Compound & System & Theory & Remark & C-H bond distance [angstrom] & C-Si bond distance [angstrom] & Vertical distance above the highest heavy atom of the adsorbate-free surface [angstrom] \\
\hline
α-cristobalite SiO2(101) with 4.9 Q³ silanols/nm² & C atom (in C3H11HfO3Si; bonded to 3 H and Si; one of 3 alike) of the adsorbed product of the step Hf-O-H* + SiMe3(NMe2) → Hf-O-SiMe3* + HNMe2 (earlier: HfCl4 binds at O-H and loses Cl as HCl, then H2O replaces the grafted group's Cl with OH, releasing HCl (three times)), coverage 0.61 per nm² & r2SCAN+rVV10 & the product may have lower forms & 1.09 & 1.86 & 4.3 \\